Simulation summary

Mg6Ni2Ag (No. 164), fixed Mg6Ir2Ag cell | DFT (PBEsol) | density of states within about 0.2 eV of the Fermi energy: 0.457 states/eV per atom
MoRh3Al2 (P4/mmm) | HSE06 hybrid DFT (remark: doubtful: the average over energy may be far from the value at the Fermi level itself, and can even change the other way) | density of states within about 0.2 eV of the Fermi energy: 0.188 states/eV per atom